Task: estimate the HSE result for Bi2Pt3Te4 (P-3m1).
Answer: calculated band gap 0.00 eV

Task: estimate the r²SCAN result for La2CuAlO6 (P21/c).
Answer: calculated band gap 0.85 eV